| compound | case | functional | remark | result |
|---|---|---|---|---|
| a-Si2N2O with mixed termination (1.7 NH2 + 3.4 OH + 3.4 NH per nm²) | reaction O-H* + SiH4 → O-SiH3* + H2, 1.18 nm² cell, gas at 10 Pa | transition-state theory on rev-vdW-DF2//r2SCAN+rVV10 | this method missed its lab check on sticking probabilities; its edge-sharing tetrahedra may be unusually reactive; one patch of a glass that a learned potential made; the slab has a lower form | Arrhenius activation energy of the reaction from the adsorbed state (250 °C) 1.23 eV; log10 of the rate constant of the reaction from the adsorbed state in s⁻¹ (250 °C) -0.3; log10 of the reverse rate constant in s⁻¹ (250 °C) -6.8; log10 of the reaction probability per collision (250 °C) -13.3 |
| a-Si3N4 slab terminated by NH2 (4.3 nm⁻²) and NH (4.3 nm⁻²) | reaction N-H* + Hf(NMe2)4 → N-Hf(NMe2)3* + HNMe2 (Hf(NMe2)4 = tetrakis(dimethylamido)hafnium) at a full inhibitor layer of dichlorodimethylsilane (bound by SiMe2Cl2 + H* → SiC2H6Cl* + HCl; 2.6 per nm²), less one molecule per cell,, 1.16 nm² cell, gas at 10 Pa | transition-state theory on rev-vdW-DF2//r2SCAN+rVV10 | not checked against measurements; its edge-sharing tetrahedra may be unusually reactive; one patch of a glass that a learned potential made; the slab has a lower form; with estimated vibrations | Arrhenius activation energy of the reaction from the adsorbed state (250 °C) 1.01 eV; log10 of the rate constant of the reaction from the adsorbed state in s⁻¹ (250 °C) -0.6; log10 of the reverse rate constant in s⁻¹ (250 °C) 4.3; log10 of the reaction probability per collision (250 °C) -13.4 |
| amorphous Ta2O5 surface with an OH density of 4.7 nm⁻² | reaction Mo(cht)(CO)3 → Mo(cht)(CO)2* + CO (Mo(cht)(CO)3 = tricarbonyl(cycloheptatriene)molybdenum), 1.27 nm² cell, gas at 10 Pa | transition-state theory on optB88-vdW//r2SCAN+rVV10 | r2SCAN+rVV10 missed its lab check on sticking probabilities; one patch of a glass that a learned potential made; other bonds change too; the slab has a lower form | Arrhenius activation energy of the reaction from the adsorbed state (250 °C) 1.59 eV; log10 of the rate constant of the reaction from the adsorbed state in s⁻¹ (250 °C) -3.2; log10 of the reverse rate constant in s⁻¹ (250 °C) 5.8; log10 of the reaction probability per collision (250 °C) -8.2 |
| clean ruthenium (0001) surface | reaction MoO2Cl2 → MoO2Cl* + Cl* at a full inhibitor layer of 3-hexyne (bound by hexyne → C6H9* + ½ H2; 3.2 per nm²), less one molecule per cell,, 1.57 nm² cell, gas at 10 Pa | transition-state theory on rev-vdW-DF2//r2SCAN+rVV10 | not checked against measurements; from a constrained structure, not a true saddle; the top may be a constrained point on the way into the layer; with estimated vibrations | Arrhenius activation energy of the reaction from the adsorbed state (400 °C) 0.22 eV; log10 of the rate constant of the reaction from the adsorbed state in s⁻¹ (400 °C) 11.0; log10 of the reverse rate constant in s⁻¹ (400 °C) -1.4; log10 of the reaction probability per collision (400 °C) -3.0 |
| amorphous HfO2 surface with an OH density of 6.7 nm⁻² | reaction O-H* + HfCl4 → O-HfCl3* + HCl at a full inhibitor layer of butylamine (bound by BuNH2 + OH* → C4H10N* + H2O; 4.2 per nm²), less one molecule per cell,, 1.19 nm² cell, gas at 10 Pa | transition-state theory on ωB97M-V//r2SCAN+rVV10 | not checked against measurements; an unconfirmed saddle; one patch of a glass that a learned potential made; with estimated vibrations | Arrhenius activation energy of the reaction from the adsorbed state (250 °C) 1.13 eV; log10 of the rate constant of the reaction from the adsorbed state in s⁻¹ (250 °C) 2.2; log10 of the reverse rate constant in s⁻¹ (250 °C) 11.8; log10 of the reaction probability per collision (250 °C) 0.0 |
| amorphous SiO2 with 4.1 OH per nm² | reaction O-H* + HfCp2Me2 → O-Hf(C5H5)2Me* + CH4 (HfCp2Me2 = bis(cyclopentadienyl)dimethylhafnium), 1.45 nm² cell, gas at 10 Pa | transition-state theory on rev-vdW-DF2//r2SCAN+rVV10 | this method missed its lab check on sticking probabilities; a lower path may exist; one patch of a glass that a learned potential made; the slab has a lower form | Arrhenius activation energy of the reaction from the adsorbed state (250 °C) 0.28 eV; log10 of the rate constant of the reaction from the adsorbed state in s⁻¹ (250 °C) 9.7; log10 of the reverse rate constant in s⁻¹ (250 °C) -6.6; log10 of the reaction probability per collision (250 °C) -0.1 |
| bare W(110) | reaction HfCp(NMe2)3 → C11H22HfN3* + H* (by C-H scission; HfCp(NMe2)3 = (cyclopentadienyl)tris(dimethylamido)hafnium) at a full inhibitor layer of isopropanol (bound by iPrOH → C3H7O* + ½ H2; 4.0 per nm²), 1.48 nm² cell, gas at 10 Pa | transition-state theory on rev-vdW-DF2//r2SCAN+rVV10 | not checked against measurements; the top may be a constrained point on the way into the layer; with estimated vibrations | Arrhenius activation energy of the reaction from the adsorbed state (250 °C) 1.85 eV; log10 of the rate constant of the reaction from the adsorbed state in s⁻¹ (250 °C) -9.7; log10 of the reverse rate constant in s⁻¹ (250 °C) 8.0; log10 of the reaction probability per collision (250 °C) -23.5 |
| TiN(111) with a full monolayer of O at the next-layer N lattice sites and 1/3 ML H bonded to O | reaction O-H* + MoCp2H2 → O-MoH(C5H5)2* + H2 (MoCp2H2 = bis(cyclopentadienyl)dihydridomolybdenum), 0.93 nm² cell, gas at 10 Pa | transition-state theory on r2SCAN+rVV10 | this method missed its lab check on sticking probabilities; from a constrained structure, not a true saddle; with estimated vibrations | Arrhenius activation energy of the reaction from the adsorbed state (250 °C) 1.34 eV; log10 of the prefactor of the reaction from the adsorbed state in s⁻¹ (250 °C) 12.7; log10 of the rate constant of the reaction from the adsorbed state in s⁻¹ (250 °C) -0.1; log10 of the reaction probability per collision (250 °C) -8.4 |
| amorphous Al2O3 with 7.2 OH per nm² | reaction WF6 → WF5* + F* at a full inhibitor layer of bis(dimethylamino)dimethylsilane (bound by SiMe2(NMe2)2 + H* → SiC4H12N* + C2H7N; 1.8 per nm²), 1.11 nm² cell, gas at 10 Pa | transition-state theory on rev-vdW-DF2//r2SCAN+rVV10 | not checked against measurements; from a constrained structure, not a true saddle; one patch of a glass that a learned potential made; other bonds change too; the slab has a lower form; the top may be a constrained point on the way into the layer; with estimated vibrations | Arrhenius activation energy of the reaction from the adsorbed state (400 °C) 0.34 eV; log10 of the rate constant of the reaction from the adsorbed state in s⁻¹ (400 °C) 9.3; log10 of the reaction probability per collision (400 °C) -5.0 |
| Cu2O(100) with 5.6 bridging OH/nm² (model of native copper oxide) | reaction Mo(cht)(CO)3 → Mo(cht)(CO)2* + CO (Mo(cht)(CO)3 = tricarbonyl(cycloheptatriene)molybdenum), 1.43 nm² cell, gas at 10 Pa | transition-state theory on rev-vdW-DF2//r2SCAN+rVV10 | this method missed its lab check on sticking probabilities | Arrhenius activation energy of the reaction from the adsorbed state (250 °C) 1.48 eV; log10 of the rate constant of the reaction from the adsorbed state in s⁻¹ (250 °C) -2.0; log10 of the reverse rate constant in s⁻¹ (250 °C) 8.0; log10 of the reaction probability per collision (250 °C) -13.6 |
| bare Pt(111) | reaction C5H14NSi* + H2O → SiMe3(NMe2) + OH* at a full inhibitor layer of (dimethylamino)trimethylsilane (bound by SiMe3(NMe2) → SiC5H14N* + ½ H2; 1.8 per nm²), 1.67 nm² cell, gas at 10 Pa | transition-state theory on r2SCAN+rVV10 | this method missed its lab check on layers' densities and losses | Arrhenius activation energy of the reaction from the adsorbed state (250 °C) 1.34 eV; log10 of the prefactor of the reaction from the adsorbed state in s⁻¹ (250 °C) 11.2; log10 of the rate constant of the reaction from the adsorbed state in s⁻¹ (250 °C) -1.8; log10 of the reverse rate constant in s⁻¹ (250 °C) 6.4; Arrhenius activation energy of desorption of the gaseous product (250 °C) 1.18 eV; log10 of the prefactor of desorption of the gaseous product in s⁻¹ (250 °C) 19.0 |
| hydroxylated m-ZrO2(-111) slab carrying 4.5 bridging OH per nm² | reaction O-H* + MoO2Br2 → O-MoO2Br* + HBr, 1.33 nm² cell, gas at 10 Pa | transition-state theory on HSE06-D3(BJ)//r2SCAN+rVV10 | r2SCAN+rVV10 missed its lab check on sticking probabilities; includes a rearrangement of the surface; the adsorbed molecule has a nearly broken bond; with estimated vibrations | Arrhenius activation energy of the reaction from the adsorbed state (250 °C) 0.57 eV; log10 of the rate constant of the reaction from the adsorbed state in s⁻¹ (250 °C) 6.3 |
| silicon (100) surface, 2×1 dimer reconstruction, with one chlorine atom on each dimer atom | reaction Cl* + SiHCl3 → H* + SiCl4, 1.18 nm² cell, gas at 10 Pa | transition-state theory on rev-vdW-DF2//r2SCAN+rVV10 | this method missed its lab check on sticking probabilities | Arrhenius activation energy of the reaction from the adsorbed state (250 °C) 1.82 eV; log10 of the rate constant of the reaction from the adsorbed state in s⁻¹ (250 °C) -6.1; log10 of the reverse rate constant in s⁻¹ (250 °C) -6.0; log10 of the reaction probability per collision (250 °C) -20.6 |
| clean copper (111) surface | reaction EtSH → SEt* + H* (by S-H scission; EtSH = ethanethiol), 0.88 nm² cell, gas at 10 Pa | transition-state theory on optB88-vdW//r2SCAN+rVV10 | r2SCAN+rVV10 missed its lab check on sticking probabilities | Arrhenius activation energy of the reaction from the adsorbed state (250 °C) 0.42 eV; log10 of the rate constant of the reaction from the adsorbed state in s⁻¹ (250 °C) 8.9; log10 of the reverse rate constant in s⁻¹ (250 °C) 4.1; log10 of the reaction probability per collision (250 °C) -0.9 |
| clean molybdenum (110) surface | reaction Ru(EtCp)2 → C14H17Ru* + H* (by C-H scission; Ru(EtCp)2 = bis(ethylcyclopentadienyl)ruthenium) at a full inhibitor layer of aniline (bound by aniline → C6H6N* + ½ H2; 2.6 per nm²), 1.54 nm² cell, gas at 10 Pa | transition-state theory on rev-vdW-DF2//r2SCAN+rVV10 | not checked against measurements; an unconfirmed saddle; with estimated vibrations | Arrhenius activation energy of the reaction from the adsorbed state (250 °C) 2.25 eV; log10 of the rate constant of the reaction from the adsorbed state in s⁻¹ (250 °C) -8.8; log10 of the reaction probability per collision (250 °C) -21.5 |
| amorphous MoO3 slab with a surface OH density of 4.1 per nm², modeling the native oxide on molybdenum | reaction O-H* + MoOF4 → O-MoOF3* + HF, 1.46 nm² cell, gas at 10 Pa | transition-state theory on HSE06-D3(BJ)//r2SCAN+rVV10 | r2SCAN+rVV10 missed its lab check on sticking probabilities; a lower path may exist; from a constrained structure, not a true saddle; one patch of a glass that a learned potential made; with estimated vibrations | Arrhenius activation energy of the reaction from the adsorbed state (250 °C) 0.69 eV; log10 of the rate constant of the reaction from the adsorbed state in s⁻¹ (250 °C) 6.3; log10 of the reaction probability per collision (250 °C) -4.7 |
| germanium (100) surface, 2×1 dimer reconstruction, with one hydrogen atom on each dimer atom | reaction Ge-H* + Ge2H6 → Ge-GeH2(GeH3)* + H2, 1.28 nm² cell, gas at 10 Pa | transition-state theory on r2SCAN+rVV10 | this method missed its lab check on sticking probabilities; a lower path may exist | Arrhenius activation energy of the reaction from the adsorbed state (250 °C) 1.73 eV; log10 of the prefactor of the reaction from the adsorbed state in s⁻¹ (250 °C) 12.3; log10 of the rate constant of the reaction from the adsorbed state in s⁻¹ (250 °C) -4.4; log10 of the reverse rate constant in s⁻¹ (250 °C) -10.4; log10 of the reaction probability per collision (250 °C) -17.5 |
| amorphous TiO2 surface with an OH density of 4.1 nm⁻² | reaction O-H* + RuCpEt(CO)2 → O-Ru(C5H5)(CO)2* + C2H6 (RuCpEt(CO)2 = dicarbonyl(cyclopentadienyl)(ethyl)ruthenium), 1.46 nm² cell, gas at 10 Pa | transition-state theory on ωB97M-V//r2SCAN+rVV10 | r2SCAN+rVV10 missed its lab check on sticking probabilities; one patch of a glass that a learned potential made | Arrhenius activation energy of the reaction from the adsorbed state (250 °C) 1.03 eV; log10 of the rate constant of the reaction from the adsorbed state in s⁻¹ (250 °C) 2.7; log10 of the reverse rate constant in s⁻¹ (250 °C) -3.4; log10 of the reaction probability per collision (250 °C) -6.4 |